Simulation summary

At the hybrid DFT (HSE06) level, a Si dangling bond (backed by three Si) with added SH near the interface of nitrided SiO2 on Si(001) (1.4 Å into the Si from interface 1) (remark: one site in one model; the site was built around H, so may be tight; a lower structure may be missing; its depth differs with its charge; not checked against measurements) shows a binding energy with respect to a gas-phase SH radical, positive when bound, with charge q = 0 before and after of 2.91 eV, a binding energy (positive if bound) relative to a free SH radical, Fermi level at the VBM of Si of 2.91 eV, a binding energy (positive if bound) relative to a free SH radical, Fermi level at mid-gap of Si of 2.91 eV and a binding energy of SH relative to the free radical (positive = bound), Fermi energy at the Si conduction band edge of 2.60 eV. At the HISS level, a Si dangling bond (backed by three O) with added SH near the interface of SiO2 on Si0.5Ge0.5(001) strained to Si (3.2 Å into the amorphous SiO2 from interface 2) (remark: one site in one model; the site was built around H, so may be tight; a lower structure may be missing; its depth differs with its charge; not checked against measurements) shows a binding energy with respect to a gas-phase SH radical, positive when bound, with charge q = 0 before and after of 4.02 eV, a binding energy (positive if bound) relative to a free SH radical, Fermi level at the VBM of Si0.5Ge0.5 of 4.02 eV, an energy released on binding a free SH radical, Fermi level at the middle of the Si0.5Ge0.5 band gap of 4.02 eV and a binding energy of SH (positive for bound) referenced to the free SH radical, E_F at the conduction-band minimum of Si0.5Ge0.5 of 4.02 eV.